Computed values

Formula	Symmetry	System	Theory	Formation enthalpy [eV/atom]
ordered Mg₀.₂Zn₀.₈O	P3m1, trigonal	-	HSE06+D3	-1.79
OsSi₁₇N₂₄	Pm, monoclinic	ISPIN = 1	DFT-r2SCAN	-1.11